Al2PSb (No. 160) | GW (G₀W₀@PBE) | calculated band gap 1.10 eV
LaFeO3 (No. 167), P = 3 GPa | PBEsol | lattice parameter a 5.408 Å | unit-cell parameter c 13.02 Å | D_calc 7.336 g/cm3 | mean nearest-neighbor separation 2.024 Å | shortest Fe nearest-neighbor distance 1.918 Å [expt.: LaFeO3 (orthorhombic perovskite, Pbnm, Pnma) at ambient pressure: density = 6.705 g/cm³ (powder, XRD Rietveld refinement)]
Pt3Hg (No. 221), -0.8% isotropic strain within the (111) plane | PET-OMAD-S (machine-learned potential) | lowest q = 0 optical phonon frequency ν_opt (minus sign if imaginary) 103.8 cm^-1
SnSi3C2Ge2 (No. 8) | PET-OMAD-S (machine-learned potential) (remark: without LO-TO splitting) | highest-frequency Γ mode without LO–TO splitting 862 cm^-1